First-principles data

* tetragonal LaScB<sub>4</sub>C<sub>4</sub> (P4/m, no. 83): MACE-MPA-0 (machine-learned potential) (remark: without LO-TO splitting) highest phonon wavenumber at q = 0 (without LO–TO splitting) 1365 cm⁻¹
* ilmenite-type ZnSnO<sub>3</sub>: GGA-PBE atomic volume 11.9 Å^3/atom